Calculated properties

thermal ALD of Mo on Mo(110) using MoO2F2 and Zn(C2H5)2, doses: 10 Pa for 2 s then 100 Pa for 10 s, with 5 s purges
functional: a mean-field microkinetic model on RPBE//rev-vdW-DF2 (worse than guessing on published processes)
remark: this model missed its lab check; saturation is unsure, as dense layers rebuild the surface; no growth of Mo; that may be false, as this functional puts deposition too far uphill
net Mo growth per cycle (200 °C): 0.00 atoms/nm²
net Mo growth per cycle (300 °C): 0.00 atoms/nm²